{"compound": "NaMn6(P3O10)(P2O7)2", "space_group": "P21/m, monoclinic", "method": "r2SCAN+U", "C46 [GPa]": 6.7}
{"compound": "Sr3Zn2In4", "space_group": "C2/m", "method": "r²SCAN", "C44 [GPa]": 31.4, "C55 [GPa]": 19.1, "C66 [GPa]": 32.2, "C15 [GPa]": -3.4, "C25 [GPa]": -0.6, "C35 [GPa]": -10.1}
{"compound": "CrMn2GaC", "space_group": "P4/mmm, tetragonal", "method": "r²SCAN", "C11 [GPa]": 306, "C12 [GPa]": 44.5, "C13 [GPa]": 67.0, "C33 [GPa]": 353, "C44 [GPa]": 85.3, "C66 [GPa]": 66.9}
{"compound": "SrCuInSe3", "space_group": "P21/m, monoclinic", "method": "r2SCAN+rVV10", "C11 [GPa]": 65.2, "C12 [GPa]": 31.7, "C13 [GPa]": 39.5, "C22 [GPa]": 103, "C23 [GPa]": 32.7, "C33 [GPa]": 94.7}